DFT results

| Compound | Symmetry | Theory | Energy of formation [eV per atom] |
|---|---|---|---|
| Sr2AsBr | R-3m | r2SCANh | -1.9 |
| PaRu2Al | Fm-3m | r2SCAN | -0.6 |
| B19 MoRh | Pmma | r2SCAN | -0.2 |
| Ni2Bi3 | C2/m | r2SCAN | 0.1 |
| Tl2ZnF4 | I4/mmm | r2SCAN+rVV10 | -2.2 |
| ZnInGaO4 | Cmcm | r2SCAN | -1.8 |
| ZnGa2GeN4 | I-42m | r2SCAN | -0.5 |
| La6Ir3Ag | Cm | r2SCAN | -0.6 |
| LiPd3Si2 | Imm2 | r2SCAN | -0.6 |
| BaPt2In3 | Cmcm | r2SCAN | -0.7 |
| Zr2CH | P3m1 | r2SCAN | -0.8 |
| CuPtSbS2 | Pnma | r2SCAN+rVV10 | -0.4 |